{"formula": "SnSSe (S-Sn-Se from the top) on SnSe2 in the AbC BcA stacking", "case": "bottom-up stacking notation, uppercase anions, strained into a commensurate 1×1 cell", "xc": "r2SCAN+rVV10", "remark": "not checked against measurements", "Ev relative to the top-surface vacuum level (maximum at k = 0.24 × ΓM from Γ) [eV]": -6.531, "wavefunction weight on layer 1 from the bottom at the valence band edge Ev [%]": 97, "wavefunction weight on layer 2 from the bottom at the valence band edge Ev [%]": 3, "M-point conduction-band minimum (CBM) measured from the upper-surface vacuum level [eV]": -5.673, "CBM weight on layer 1 from the bottom [%]": 56, "CBM weight on layer 2 from the bottom [%]": 44}
{"formula": "reaction SiH3CH3* → SiH2CH3* + H* on Si-terminated PtSi(011) (axes b < a < c) precovered with 3.8 CH3 per nm²", "case": "periodic surface cell of 1.58 square nanometres", "xc": "rev-vdW-DF2", "remark": "not checked against measurements", "ΔrE for separately adsorbed species [eV]": -1.27}
{"formula": "surface-bound H2O on aluminum-terminated NiAl(100)", "xc": "optB88-vdW//rev-vdW-DF2", "remark": "the same calculation in rev-vdW-DF2 missed its lab check on binding energies", "G_ads (harmonic), 10 Pa, 200 °C [eV]": 0.23, "G_ads (harmonic), 10 Pa, 300 °C [eV]": 0.45, "G_ads (harmonic), 10 Pa, 400 °C [eV]": 0.67}
{"formula": "individual Co adatom at the Au(111) B-step with triangular microfacets", "xc": "r2SCAN+rVV10", "remark": "this method missed its lab check on metal adatoms", "E_ads(step foot) relative to the gas-phase atom (negative = exothermic) [eV]": -3.887}